First-principles data

| crystal | case | theory | remark | result |
|---|---|---|---|---|
| amorphous InGaZnO4 | O atom (bonded to 1 In, 1 Ga and 1 Zn; 2.70 Å from the defect) at an O vacancy holding one H (charge +1; as H on metal; the missing O was bonded to 3 In and 1 Ga; nearest metals In at 1.9 Å, In at 2.1 Å, Ga at 2.4 Å, In at 2.4 Å and Ga at 3.3 Å) | HSE06 on r2SCAN geometries | such values missed their lab check; a learned potential made the glass; includes a lasting rearrangement of the glass; the sign means little, as η is near 1 | quadrupole coupling C_Q of ¹⁷O 4.97 MHz |
| amorphous indium gallium zinc oxide with an atomic ratio of In:Ga:Zn = 4:2:3 | O atom (bonded to 1 In and 2 Ga; 3.25 Å from the defect) at interstitial H (charge -1; as a hydroxyl; nearest metals Zn at 2.5 Å, In at 2.7 Å, In at 2.7 Å, In at 2.9 Å and Ga at 3.1 Å) | HSE06 on r2SCAN geometries | such values missed their lab check; a learned potential made the glass; it may ionize in a larger cell; metals trap two of the electrons, and in HSE06 such forms are almost never as stable as charge +1 | quadrupole coupling C_Q of ¹⁷O 5.70 MHz |
| amorphous indium gallium zinc oxide with an atomic ratio of In:Ga:Zn = 2:2:1 | O atom (bonded to 1 In, 1 Ga and 1 Zn; 3.01 Å from the defect) at interstitial H (charge -1; as H on metal; nearest metals Ga at 1.6 Å, In at 2.7 Å, Zn at 2.8 Å, In at 3.1 Å and Ga at 3.5 Å) | r2SCAN | such values missed their lab check; a learned potential made the glass; usually not the lowest form at this charge; includes a lasting rearrangement of the glass | quadrupole coupling C_Q of ¹⁷O 5.20 MHz; field-gradient asymmetry η 0.34 |
| amorphous indium gallium zinc oxide with an atomic ratio of In:Ga:Zn = 1:1:2 | O atom (bonded to 1 Ga and 2 Zn; 2.87 Å from the defect) at interstitial H (charge +1; as a hydroxyl; nearest metals Zn at 2.2 Å, Zn at 2.5 Å, Zn at 2.5 Å, In at 2.7 Å and Zn at 3.1 Å) | LAK on r2SCAN geometries | such values missed their lab check; a learned potential made the glass | quadrupole coupling C_Q of ¹⁷O 5.98 MHz |
| non-crystalline In-Zn oxide of metal composition In:Zn = 1:1 | O atom (bonded to 2 In and 2 Zn; 3.20 Å from the defect) at an O vacancy holding one H (charge +1; as H on metal; the missing O was bonded to 4 In; nearest metals In at 2.1 Å, In at 2.1 Å, In at 2.4 Å, In at 2.5 Å and In at 3.6 Å) | HSE06 on r2SCAN geometries | such values missed their lab check; a learned potential made the glass | quadrupole coupling C_Q of ¹⁷O -1.97 MHz |
| In2O3 in the amorphous phase | O atom (bonded to 4 In; 2.45 Å from the defect) at interstitial H (charge -1; as H on metal; nearest metals In at 1.8 Å, In at 2.3 Å, In at 2.5 Å, In at 2.5 Å and In at 3.2 Å) | r2SCAN | such values missed their lab check; a learned potential made the glass; usually not the lowest form at this charge | quadrupole coupling C_Q of ¹⁷O 1.96 MHz; field-gradient asymmetry η 0.81 |
| amorphous In-Ga-Zn oxide (In:Ga:Zn = 5:1:3) | O atom (bonded to 4 In at 2.12 to 2.19 Å), defect-free, quenched sample 4 | HSE06 on r2SCAN geometries | such values missed their lab check; a learned potential made the glass | quadrupole coupling C_Q of ¹⁷O 2.69 MHz |
| amorphous In-Ga-Zn oxide (In:Ga:Zn = 1:1:4) | O atom (bonded to 3 In and 1 Zn at 2.15 to 2.39 Å), defect-free, quenched sample 4 | r2SCAN | such values missed their lab check; a learned potential made the glass | quadrupole coupling C_Q of ¹⁷O 1.43 MHz; field-gradient asymmetry η 0.52 |
| amorphous indium gallium zinc oxide with an atomic ratio of In:Ga:Zn = 2:1:1 | O atom (bonded to 1 In, 1 Ga and 1 Zn; to 2 In, 1 Ga and 1 Zn without the defect; 2.76 Å from the defect) at interstitial H (charge -1; as H on metal; nearest metals In at 1.8 Å, Zn at 2.0 Å, In at 2.8 Å, In at 2.9 Å and Ga at 2.9 Å) | LAK on r2SCAN geometries | such values missed their lab check; a learned potential made the glass; usually not the lowest form at this charge | quadrupole coupling C_Q of ¹⁷O -3.95 MHz |
| non-crystalline In-Zn oxide of metal composition In:Zn = 1:5 | O atom (bonded to 3 In and 2 Zn at 2.04 to 2.40 Å), quenched structure 2, no defects | LAK on r2SCAN geometries | such values missed their lab check; a learned potential made the glass | quadrupole coupling C_Q of ¹⁷O 2.24 MHz |
| Ga2O3 in the amorphous phase | O atom (bonded to 3 Ga at 1.81 to 1.96 Å), quenched structure 1, no defects | r2SCAN | such values missed their lab check; a learned potential made the glass | quadrupole coupling C_Q of ¹⁷O 6.06 MHz; field-gradient asymmetry η 0.25 |
| non-crystalline Ga-Zn oxide of metal composition Ga:Zn = 2:1 | O atom (bonded to 2 Ga and 1 Zn; 3.31 Å from the defect) at an O vacancy holding two H (charge 0; as two H on metals; the missing O was bonded to 3 Ga; nearest metals Ga at 1.9 Å, Ga at 2.0 Å, Ga at 2.4 Å, Ga at 3.3 Å and Ga at 3.4 Å) | r2SCAN | such values missed their lab check; a learned potential made the glass; the sign means little, as η is near 1 | quadrupole coupling C_Q of ¹⁷O 3.91 MHz; field-gradient asymmetry η 0.95 |
| amorphous indium gallium zinc oxide with an atomic ratio of In:Ga:Zn = 1:2:1 | O atom (bonded to 2 Ga and 1 Zn; 3.92 Å from the defect) at interstitial H (charge +1; as a hydroxyl; nearest metals Ga at 2.4 Å, Ga at 2.4 Å, Ga at 2.7 Å, Ga at 2.8 Å and Ga at 3.2 Å) | LAK on r2SCAN geometries | such values missed their lab check; a learned potential made the glass; includes a lasting rearrangement of the glass | quadrupole coupling C_Q of ¹⁷O 5.55 MHz |
| amorphous indium gallium zinc oxide with an atomic ratio of In:Ga:Zn = 1:3:2 | O atom (bonded to 1 In, 1 Ga and 1 Zn at 1.81 to 2.11 Å) (the higher in coupling of 2 such), quenched structure 7, no defects | HSE06 on r2SCAN geometries | such values missed their lab check; a learned potential made the glass | quadrupole coupling C_Q of ¹⁷O 6.18 MHz |
| amorphous In-Ga-Zn oxide (In:Ga:Zn = 5:1:6) | O atom (bonded to 1 In and 2 Zn; 2.80 Å from the defect) at an O vacancy holding one H (charge +1; as H on metal; the missing O was bonded to 2 In and 2 Zn; nearest metals Zn at 1.9 Å, In at 2.0 Å, In at 2.2 Å, Zn at 2.4 Å and Zn at 3.0 Å) | r2SCAN | such values missed their lab check; a learned potential made the glass | quadrupole coupling C_Q of ¹⁷O 3.73 MHz; field-gradient asymmetry η 0.45 |
| non-crystalline In-Ga oxide of metal composition In:Ga = 3:1 | O atom (of a hydroxyl; neighbours In at 2.10 Å (which has 4 O), In at 2.21 Å (6 O); H at 0.983 Å; 0.98 Å from the defect) at interstitial H (charge -1; as a hydroxyl; nearest metals In at 2.6 Å, In at 2.8 Å, In at 2.8 Å, In at 2.9 Å and Ga at 3.0 Å) | LAK on r2SCAN geometries | such values missed their lab check; a learned potential made the glass; the structure isn't a minimum in HSE06; it may ionize in a larger cell; metals trap two of the electrons, and in HSE06 such forms are almost never as stable as charge +1; includes a lasting rearrangement of the glass; the sign means little, as η is near 1 | quadrupole coupling C_Q of ¹⁷O -5.49 MHz; field-gradient asymmetry η 0.85 |
| amorphous indium gallium zinc oxide with an atomic ratio of In:Ga:Zn = 1:3:6 | O atom (bonded to 1 Ga and 3 Zn; 3.67 Å from the defect) at an O vacancy (charge 0; the missing O was bonded to 1 Ga and 3 Zn; nearest metals Zn at 2.1 Å, Zn at 2.1 Å, Zn at 2.5 Å, Ga at 2.6 Å and Ga at 3.1 Å) | r2SCAN | such values missed their lab check; a learned potential made the glass | quadrupole coupling C_Q of ¹⁷O 2.81 MHz; field-gradient asymmetry η 0.73 |
| amorphous indium gallium zinc oxide with an atomic ratio of In:Ga:Zn = 3:2:1 | O atom (bonded to 1 In, 1 Ga and 2 Zn; 2.88 Å from the defect) at interstitial H (charge +1; as a hydroxyl; nearest metals Zn at 2.4 Å, Ga at 2.5 Å, In at 2.6 Å, In at 2.9 Å and Ga at 3.0 Å) | r2SCAN | such values missed their lab check; a learned potential made the glass | quadrupole coupling C_Q of ¹⁷O -2.67 MHz; field-gradient asymmetry η 0.25 |
| amorphous indium gallium zinc oxide with an atomic ratio of In:Ga:Zn = 1:4:1 | O atom (bonded to 2 Ga and 1 Zn; to 1 In, 2 Ga and 1 Zn without the defect; 3.05 Å from the defect) at interstitial H (charge -1; as a hydroxyl; nearest metals Ga at 2.6 Å, In at 2.7 Å, In at 2.8 Å, In at 2.9 Å and Zn at 2.9 Å) | r2SCAN | such values missed their lab check; a learned potential made the glass; metals trap two of the electrons, and in HSE06 such forms are almost never as stable as charge +1; includes a lasting rearrangement of the glass | quadrupole coupling C_Q of ¹⁷O 4.22 MHz; field-gradient asymmetry η 0.25 |
| amorphous indium gallium zinc oxide with an atomic ratio of In:Ga:Zn = 3:1:2 | O atom (bonded to 1 In, 1 Ga and 2 Zn at 1.90 to 2.17 Å), quenched structure 2, no defects | r2SCAN with semicore states | such values missed their lab check; a learned potential made the glass | quadrupole coupling C_Q of ¹⁷O -3.04 MHz |